{"compound": "KNaNbOF5", "space_group": "No. 129", "system": "(100) surface plane, 8.9-Å-thick slab", "method": "HSE06", "electron affinity (EA) [eV]": 3.33}
{"compound": "chromium diphosphide (CrP2)", "space_group": "No. 12", "system": "(100) surface plane, 3.5-Å-thick slab", "method": "r²SCAN+rVV10", "remark": "doubtful: it includes the strain energy of another functional's geometry", "surface energy σ [J m-2]": 1.61}